Simulation summary

## In6AlP2Sb5 (R3m)
PET-MAD-S 1.6 (machine-learned potential) results
bulk modulus: 49 GPa